PdNi3Ge4 [Pm], at 1.5 GPa by DFT-PBE -> longest distance from Ni to its first shell of neighbours 2.875 Å, change in volume -1.120 %
Mo2RhPt [Pmm2], +1.6% biaxial strain in the (100) plane by DFT-r2SCAN (remark: doubtful) -> mean Fermi velocity 4.233 10⁵ m/s
tetrataenite (NiFe), pressurized to 5 GPa by DFT-r2SCAN -> net moment 1.78 μB/atom; vs experiment: Fe0.5Ni0.5 (alloy, Fm-3m) at ambient pressure: saturation moment per atom = 1.56 μB (single crystal, 300 K, disordered, volume magnetization)
SrHfO3 (strontium hafnate) [R3m] by DFT-PBE (remark: doubtful) -> mean distance to the nearest neighbour 2.194 Å
LiAg2Ge [Fm-3m], keeping the LiPd2Ge lattice by SevenNet-l3i5 (machine-learned potential) -> bulk modulus 180 GPa
Y3Au3Sb4 [I-43d], -1.2% biaxial strain in the (001) plane by DFT-r2SCAN -> hole mass (harmonic mean over directions) 0.794 m_e, energy relative to the unstrained cell 3.491 meV/atom, mean in-plane stress, positive in tension -1.921 GPa
Li2TaSbO6 [R-3] by r2SCANh -> calculated smallest direct gap 4.699 eV
BaSc2TiO6 [R32] by PBE+U+D3(BJ)-ATM -> mean electron mass 1.07 m_e
CdCu3S4 [P4mm], keeping the CdSn3S4 lattice by rev-vdW-DF2 -> density of states within about 0.2 eV of the Fermi level 0.593 states/eV per atom
Mo2AgTe4 [Fd-3m] by DFT-PBEsol -> energy of formation 0.14 eV/atom
MgZnO2 [R3m] by MACE-MPA-0 (machine-learned potential) -> elastic constant C44 38.80 GPa
Ag (silver) [C2/m], (001) biaxial strain, ε = -2.4% by EAM (force field) -> energy relative to the unstrained cell 5.453 meV/atom, mean in-plane stress, positive in tension -2.286 GPa